DFT results

According to phonons alone in r2SCAN, at 300 K, D019 Mg3Cd has a mean free path of electrons at 300 K in r2SCAN of 22.8 nm.